Simulation summary

β-Si₃N₄(0001) (NH₂: 6.0 nm⁻², NH: 6.0 nm⁻²), etch step (*N)SnF3 + HCl(g) → *NH + SnClF3(g) (HCl breaking the last Sn-N back bond; once the site has reacted with 2 HF; Sn in place of the reacting Si atom; the site also has a dative bond to *NH; the site also has a dative bond to *NH2), 1.50 nm² surface cell by r2SCAN+rVV10 → calculated gap of the thin slab with its surface states (before the step) 4.09 eV, calculated gap of the thin slab with its surface states (after the step, with any gaseous product gone) 3.72 eV